Cs2BaSrBi2 in P-4m2 | PET-OMAD-S (machine-learned potential) | highest Γ-point phonon frequency of the simulation cell 121.0 1/cm | enthalpy of mixing ΔH_mix from the P4/nmm end members CsSrBi and CsBaBi 5.865 meV per atom
monoclinic AuCuGa2Te2Se2 in C2, no. 5 | LDA | highest Γ-point phonon frequency of the simulation cell 245.0 1/cm
B2 RuGa | r2SCAN | highest Γ-point phonon frequency of the simulation cell 263.0 1/cm | Voigt-Reuss-Hill Poisson ratio ν_VRH 0.301 | isotropic aggregate V_P 5.913 km s⁻¹ | speed of sound (shear waves, polycrystal) 3.154 km s⁻¹ | Θ_D (elastic) 440.5 K
tetragonal mercury sulfide (HgS) in P4_2/mnm, no. 136 | Stillinger-Weber (force field) | highest Γ-point phonon frequency of the simulation cell 453.3 1/cm
rhombohedral aluminum chloride (AlCl3) in R-3c, no. 167 | r2SCAN | highest Γ-point phonon frequency of the simulation cell 363.1 1/cm
tetragonal magnesium mercury lead phosphide (MgHgPb2P4) in I-4, no. 82 | r2SCAN | highest Γ-point phonon frequency of the simulation cell 355.3 1/cm
monoclinic K2ScSbTeS3 in Pm, no. 6 | SevenNet-0+D3(BJ) (machine-learned potential) | highest Γ-point phonon frequency of the simulation cell 254.1 1/cm | enthalpy of mixing ΔH_mix from the P2/m end members K2ScSbTe4 and K2ScSbS4 27.13 meV per atom
orthorhombic LaSnSiSb in Pmmm, no. 47 | PBEsol | highest Γ-point phonon frequency of the simulation cell 191.4 1/cm
BaAg2S2 in P-3m1 | r2SCAN | highest Γ-point phonon frequency of the simulation cell 255.4 1/cm
MgCdB4C4 in P2/m | PBEsol | highest Γ-point phonon frequency of the simulation cell 1142 1/cm
monoclinic strontium zirconium lead oxide (Sr2ZrPbO6) in P2_1/c, no. 14 | r2SCAN | highest Γ-point phonon frequency of the simulation cell 712.5 1/cm | enthalpy of mixing ΔH_mix from the Pnma end members SrZrO3 and SrPbO3 0.304 meV per atom
cubic LaAlO3 in Pm-3m | r2SCAN | highest Γ-point phonon frequency of the simulation cell 786.8 1/cm
monoclinic intermetallic K3RbLi2Bi2 in Pm, no. 6 | HSE06 | highest Γ-point phonon frequency of the simulation cell 420.4 1/cm | enthalpy of mixing ΔH_mix from the Cmcm end members Rb2LiBi and K2LiBi 2.380 meV per atom
monoclinic BiSbTe3 in C2/m, no. 12 | MACE-MPA-0+D3(BJ) (machine-learned potential) | highest Γ-point phonon frequency of the simulation cell 171.6 1/cm | enthalpy of mixing ΔH_mix from the P-3m1 end members Sb2Te3 and Bi2Te3 0.939 meV per atom
hexagonal Na3Ca3P2Sb in P-62m, no. 189 | r2SCAN+D4 | highest Γ-point phonon frequency of the simulation cell 250.6 1/cm
monoclinic Zn3CdO2S2 in C2, no. 5 | HSE06 | highest Γ-point phonon frequency of the simulation cell 470.4 1/cm | enthalpy of mixing ΔH_mix from the I-42d end members Cd2OS and Zn2OS 5.375 meV per atom
monoclinic zirconium titanium selenide (ZrTiSe6) in Pm, no. 6 | r2SCAN+D3(BJ) | highest Γ-point phonon frequency of the simulation cell 331.6 1/cm
ZrV2O in Cmmm | PET-OMat-S (machine-learned potential) | highest Γ-point phonon frequency of the simulation cell 492.5 1/cm
pyrite-type CdO2 | PBEsol+D3(BJ) | highest Γ-point phonon frequency of the simulation cell 863.0 1/cm
YInSiGeO7 in P1 | r2SCAN | highest Γ-point phonon frequency of the simulation cell 1007 1/cm | enthalpy of mixing ΔH_mix from the C2 end members YInGe2O7 and YInSi2O7 5.937 meV per atom
rhombohedral SrSbO3 in R-3, no. 148 | r2SCAN | highest Γ-point phonon frequency of the simulation cell 625.4 1/cm
tetragonal intermetallic FeIr3 in P4/mmm, no. 123, +2.4% (110) biaxial strain | PET-OMat-S (machine-learned potential) | highest Γ-point phonon frequency of the simulation cell 205.7 1/cm | energy relative to the unstrained structure 25.75 meV per atom | average in-plane normal stress (+ tensile, − compressive) 12.21 GPa
AlB2-type MnB2, uniaxial strain ε = -0.75% along [1-100] | MACE-MPA-0 (machine-learned potential) | highest Γ-point phonon frequency of the simulation cell 887.0 1/cm | energy relative to the unstrained structure 0.592 meV per atom | tension-positive uniaxial stress -3.539 GPa
monoclinic cesium actinium lanthanum selenide (Cs2AcLaSe4) in P2/m, no. 10 | HSE06 | highest Γ-point phonon frequency of the simulation cell 151.1 1/cm